Simulation summary

With LC-ωPBE, we obtain for Al₂PSb (R3m) (-1.2% (0001) biaxial strain) a computed lowest direct band-gap energy E_dir of 5.679 eV. With LDA, we obtain for K₂MnCl₄Br₂ (I4/mmm) (+1.2% (001) biaxial strain) a largest local spin magnetic moment μ_spin of 2.756 Bohr magnetons. In experiments on RhSn2 (CoGe2 type), the density is 9.39 g/cm³ (low-temperature form). With r²SCAN, we obtain for RhSn₂ (Fm3̄m) a unit-cell edge length a of 6.348 Å, a density of 8.835 g/cm^3, a mean nearest-neighbor separation of 2.749 Å and a mean nearest-neighbour (NN) distance of tin for a coordination number of 4 of 2.749 Å. With WC, we obtain for ErScO₂ (R3̄m) a magnetization M of 0.67 μB/atom. Calculations on BeGePAs (I2₁2₁2₁) with HSE06 yield a formation enthalpy of -0.30 eV/atom. Calculations on Sn₂PdTeS₄Se (P1) with rVV10 yield a formation enthalpy of -0.36 eV/atom. With PBEsol, we obtain for Mg₂AgAlSe₄ (I4̄2m) (+0.8% (001) biaxial strain) a low-frequency dielectric constant of 8.2. With PET-OMAD-S (machine-learned potential), we obtain for NbVMo2 (F-43m) (remark: without LO-TO splitting) a highest phonon wavenumber at q = 0 (without LO–TO splitting) of 274 cm^-1.